Calculated properties

B20 CoSi (P2₁3), compare: mixture by PBEsol → PBEsol equilibrium volume 10.54 Å^3/atom, PBEsol formation energy -0.729 eV per atom; vs experimental value: formation enthalpy -100 kJ/mol (298 K)
Ga₃In₂Hg₄CsSe₆S₆ (P1) by r²SCAN → formation energy from the elements -0.66 eV per atom